First-principles data

clean anatase TiO2(101) surface, ordered monolayer of the amine C4H11N (R-NH2 → RNH2*, R = butyl), 5.17 molecules per square nanometre, with 2 in the computational cell / rev-vdW-DF2 (remark: this kind of calculation missed its lab check; such tilts were far too large) / average angle between the molecular tails and the surface normal: 19.5 °
doubly H-occupied O vacancy in low-density a-InGaZnO4, ρ = 5.24 g cm⁻³ / HSE06 (remark: a learned potential made the glass; not checked against measurements) / spread (1σ) over sites in the reaction energy per H of H2 gas filling the vacancy, with charge 0 empty and 0 filled and the Fermi energy at the CBM: 0.20 eV / spread (1σ) over sites in the reaction energy per H of H2 gas filling the vacancy, with charge +2 empty and 0 filled and the Fermi energy at the CBM: 0.27 eV
dissociative attachment process e + C2HCl3 → H⁻ + CCl2CCl in the gas phase, parent molecule: trichloroethylene / B2GP-PLYP-D3(BJ)//ωB97X-D3(BJ) (remark: not checked against measurements) / thermochemical threshold E_th(0 K): 4.15 eV
O vacancy in the vicinity of the a-InGaZnO4/a-HfO2 interface, 0.5 Å into the amorphous InGaZnO4 from interface 2, total charge 0, reaction: the O vacancy + H2 → 2 H on its cations / r²SCAN + transition-state theory with a kT/h prefactor (remark: one path at one site in one model; the H2 is bound to the site; not checked against measurements) / log10 k_−1 (k_−1 in s⁻¹, reverse step, ZPE-corrected) at 125 °C: 5.0 / log10 k_−1 (k_−1 in s⁻¹, reverse step, ZPE-corrected) at 400 °C: 8.5
free pair of neutral tungsten and bismuth atoms, lowest state found, referenced to the free atoms / scalar-relativistic CCSD(T) (remark: not checked against measurements; lacks spin-orbit coupling, which matters here; less sure, as one determinant describes the pair poorly) / interatomic potential at 1.5 Å: 45.10 eV
In_6 on monolayer h-BN, lowest-energy 2D structure, lying flat / r²SCAN+rVV10 / min. d(In–In), intracluster: 2.84 angstrom / distance to the nearest surface N atom: 3.49 angstrom / sum of the Bader charges of the cluster atoms: 0.15 e / μ_spin(cluster), Hirshfeld: 0.0 Bohr magnetons / E_adh (vs. isolated cluster at its as-adsorbed geometry, positive if bound): 0.98 eV
an isolated pair of neutral Ti and Ta atoms, lowest electronic state found, relative to the separate atoms / scalar-relativistic Hartree-Fock (remark: not checked against measurements) / interatomic potential at 0.7 Å: 637.6 eV / interatomic potential at 0.8 Å: 371.5 eV / interatomic potential at 0.9 Å: 222.4 eV
α-cristobalite SiO2(101) with 4.9 single silanols per nm², surface O atom (bonded to Si, and to Si of the adsorbate; 0.1 Å above the adsorbate-free surface's top heavy atom) beside the adsorbed product of the step O-SiMe2(NMe2)* + H2O → O-SiMe(NMe2)(OH)* + CH4 (earlier: SiMe2(NMe2)2 binds at O-H and loses NMe2 as HNMe2), coverage 0.61 per nm² / r²SCAN ΔSCF on r²SCAN+rVV10 geometries (remark: its lab check passed, but had no case like this; the product may have lower forms) / O 1s BE (vs. E_vac of the adsorbate-free surface, one-point calibration to experiment): 537.79 eV / O 1s relative binding energy (substrate line set to zero): -0.19 eV / O 1s core-level shift excluding final-state screening, relative to the same line of the substrate: -0.21 eV / final-state contribution to the O 1s core-level shift relative to the substrate peak: 0.02 eV
gas-phase ion-pair formation e⁻ + SiH(OEt) → SiH⁻ + OEt⁺ (rearranged) + e⁻ / B2GP-PLYP-D3(BJ)//ωB97X-D3(BJ) (remark: not checked against measurements) / thermochemical threshold E_th(0 K): 9.78 eV
Ir(111)-(2×2) with 0.25 ML of O in fcc sites, S atom (bonded to H and C, and to Ir of the surface; donating an H bond to O) of intact adsorbed BuSH, surface coverage 0.98 nm⁻² / r²SCAN ΔSCF on r²SCAN+rVV10 geometries (remark: not checked against measurements) / core-level S 2p3/2 binding-energy shift (relative to S bonded to H and C in gaseous BuSH, after adding the adsorbate-free surface's work function): 0.01 eV / initial-state part of the S 2p3/2 shift (relative to S bonded to H and C in gaseous BuSH, after adding the adsorbate-free surface's work function): 2.87 eV / final-state (screening) part of the S 2p3/2 shift (relative to S bonded to H and C in gaseous BuSH, after adding the adsorbate-free surface's work function): -2.86 eV
Mo (Im-3m), free-standing 0.63 nm thick (100) film, 4 atomic layers, with 10.1 H atoms/nm² adsorbed in an ordered layer on the top face / PBEsol on rescaled r²SCAN geometries (remark: this method missed its lab check on elements' work functions) / electron work function W, mean of the top and bottom sides: 4.37 eV
the reaction PO* → O* + P* on Ni/Si-terminated NiSi(111) / r²SCAN+rVV10//rev-vdW-DF2 (remark: the same calculation in rev-vdW-DF2 missed its lab check; no saddle, as the path falls straight to the products) / ΔE_max of the proposed path vs. adsorbed reactant: 0.30 eV
As on Se's site in free-standing monolayer 1T-ZrSe2 / HSE06 (remark: a carrier spreads over the cell; such sites, shapes and spins missed their lab check) / net magnetic moment from spin at q = 0: 1 Bohr magnetons / As–Zr bond length to the nearest neighbor (q = 0): 2.63 angstrom / net atomic charge of As from Bader analysis, charge state 0: -1.10 e
zinc blende Al0.67Sc0.33N with Gd on 8.33% of the cation sites, stress-free, one quasi-random Al28Sc16Gd4N48 cell / PBEsol (remark: not checked against measurements) / lattice constant a: 4.605 angstrom
otherwise unpassivated GaN(10-10) surface, reaction H* + H* → H2(g) (recombinative desorption) at two bonded surface atoms (Ga-H and N-H), 1.32 nm² simulation cell / RPBE//r²SCAN+rVV10 (remark: not checked against measurements) / net reaction energy to the desorbed, separated products: 1.57 eV / reaction energy with products still adsorbed: 1.61 eV / desorption energy of the volatile product: -0.04 eV
cerium-doped Hf0.25Zr0.75O2 in the polar Pca2_1 phase, Ce on 3.12% of cation sites, zero stress, single Zr24Hf7CeO64 SQS, homogeneous polarization switching via Pbcm, O ions crossing the cation planes / r²SCAN+rVV10 / mean distance moved by the anions relative to the cations: 0.702 angstrom / average dynamical charge per anion along the switching path: -2.03 e
N vacancy close to the GaN(0001)/Al2O3 interface, 4.1 Å into the GaN from interface 1 (Ga-face (0001) GaN against Al2O3), site bonded to 4 Ga / HSE06 (remark: one site in one model; this method missed its lab check) / ε(+3/+1) − E_VBM, GaN: 0.49 eV / thermodynamic transition level (+3/+1), energy below the conduction band edge of GaN: 2.72 eV / +3/+1 trap level above the valence band edge of amorphous Al2O3: 0.87 eV / separation between the amorphous Al2O3 conduction-band edge and the +3/+1 trap level, E_C − E_t: 4.56 eV / ε(+1/0) − E_VBM, GaN: 2.95 eV / thermodynamic transition level (+1/0), energy below the conduction band edge of GaN: 0.26 eV
α-arsenic selenide, sulfur substituting for selenium, Wyckoff site 4e with 2 As neighbors at an average distance of 2.41 Å, chemical potentials set to those of the pure elements / rev-vdW-DF2 with HSE06 band edges (remark: not checked against measurements) / defect formation energy at mid-gap: -0.10 eV / favored charge state for the Fermi level at the gap center: 0.00 e
trigonal strontium digermanide, r²SCAN geometry / PBEsol + Boltzmann transport with a constant mean free path (remark: not checked against measurements) / three-axis-averaged transverse orbital Δρ/ρ(0) at Bℓ = 100 T nm (ℓ the mean free path): 2.6 % / three-axis-averaged transverse orbital Δρ/ρ(0) at Bℓ = 1000 T nm (ℓ the mean free path): 110 % / orbital Δρ/ρ (B ∥ I, three-axis average, Bℓ = 100 T nm): 1.1 % / orbital Δρ/ρ (B ∥ I, three-axis average, Bℓ = 1000 T nm): 33 %
a-InGaZnO (In:Ga:Zn = 10:1:1), In atom (bonded to 5 O; 3.78 Å from the defect) at an O vacancy (charge 0; the missing O was bonded to 3 In; nearest metals In at 1.9 Å, In at 2.0 Å, In at 2.3 Å, In at 3.5 Å and In at 3.8 Å) / r²SCAN (remark: such values missed their lab check, which had only other elements; a learned potential made the glass; it may ionize in a larger cell) / quadrupole coupling constant C_Q of ¹¹⁵In: 225 MHz / electric-field-gradient (EFG) asymmetry η: 0.64
monolayer MoS2, one impact of a neutral 25 eV Ar atom, launched straight down at a 0 K slab, toward a spot 0.1 Å from the middle of the widest space between top atoms, on a line 1.73 Å from one top S and 1.87 Å from a second, depths counted down from the highest host atom, negative values lying above it / r²SCAN molecular dynamics (remark: one trajectory, not a mean) / substrate kinetic energy E_k at 582.7 fs: 8.19 eV
amorphous In-Zn oxide (In:Zn = 1:2), O atom (bonded to 1 In and 3 Zn; 3.74 Å from the defect) at an O vacancy holding one H (charge +1; as H on metal; the missing O was bonded to 1 In and 2 Zn; nearest metals Zn at 1.9 Å, In at 2.0 Å, Zn at 2.0 Å, In at 3.2 Å and Zn at 3.3 Å) / r²SCAN (remark: such values missed their lab check; a learned potential made the glass) / C_Q (e²qQ/h) of ¹⁷O: -1.58 MHz / electric-field-gradient (EFG) asymmetry η: 0.54
aqueous equilibrium [MoO3(OH)]⁻ + C4H6O6 ⇌ [MoO2(C4H4O6)(OH)(H2O)]⁻, ligand, in any protonation state: L-tartrate / ωB97M-V/C-PCM//B3LYP-D4 with no outer waters (remark: not checked against measurements, and ωB97M-V/SMD's mean absolute error on binding constants is 8.1 log units) / common logarithm of the reaction equilibrium constant at 25 °C: 5.8
elemental silver (Fm-3m, cubic), Sb substituting for Ag at an intrinsic stacking fault (ISF) on (111), vs. its position in the bulk host / RPBE on rescaled r²SCAN geometries (VASP) (remark: not checked against measurements) / segregation energy in a hexagonally stacked layer 1.2 Å from the fault centre: -0.032 eV / E_seg (cubic stacking, 3.6 Å from the fault midplane): -0.010 eV